Simulation summary

crystal  case  functional  remark  Bader charge of Cu (ground state) [e]  Bader charge of Cu (with the core hole, counting its charge) [e]
bare Cu(111) surface  surface Cu atom (bonded to 9 Cu, and to Ru of the adsorbate; level with the adsorbate-free surface's top heavy atom) beside the adsorbed product of the step RuO4 → RuO3* + O*, coverage 1.14 × 10¹⁴ cm⁻²  r2SCAN on r2SCAN+rVV10 geometries  the product may have lower forms  -0.02  0.48